CdZn₃O₄ [Pmn2₁], Tb replacing Cd (Tb(Cd)), in the growth that favours it most / r²SCAN with HSE06 band edges (remark: further charges may be stable) / formation energy in the +1 charge state with the Fermi level at the valence band maximum -1.63 eV / formation energy in the 0 charge state with the Fermi level at the valence band maximum 0.33 eV